DFT results

When a (10-10)-oriented surface of Pb₆S₅Se [P-3m1, #164] (3.7 Å film) is calculated with DFT (PBEsol), the ionization potential (IP) is 4.57 eV. When AlGaInAs₃ [Pm, #6] is calculated with PET-OMat-S+D3(BJ) (machine-learned potential), the Debye temperature ΘD from the average sound velocity is 293.1 K. When a (110)-oriented surface of InSb (13.9 Å film) is calculated with revTPSS, the theoretical VBM–CBM gap is 0.61 eV. When bulk InSb (zincblende, F-43m) is measured, the band gap is 0.17 eV (300 K). We ran DFT-LDA on a (110)-oriented surface of AuCoSi₂ [Pmc2₁, #26] (9.0 Å film) (remark: doubtful: it includes the strain energy of another functional's geometry) and found that its surface energy is 1.49 J m-2. We ran HSE06@PBE on a (010)-oriented surface of Ag₂GeS₃ [Cmc2₁, #36] (7.0 Å film) and found that its electron affinity (EA) is 4.21 eV. We ran DFT-LDA on the (11-20) surface of AgInAsI [R3m] (6.5 Å film) and found that its ionization potential (IP) is 5.49 eV. When a (11-20)-oriented surface of ordered ZnS₀.₅Se₀.₅ [R3m, #160] (7.8 Å film) is calculated with HSE06@PBE, the electron affinity (EA) is 3.32 eV. When ZrTiCu2 [P4/mmm] is calculated with EAM (force field), the Voigt–Reuss–Hill shear modulus is 41.23 GPa, the Young's modulus E in the Hill approximation is 110.9 GPa, the elastic constant C11 is 137.6 GPa, the elastic constant C12 is 112.5 GPa, the elastic constant C13 is 105.3 GPa and the elastic constant C33 is 149.6 GPa.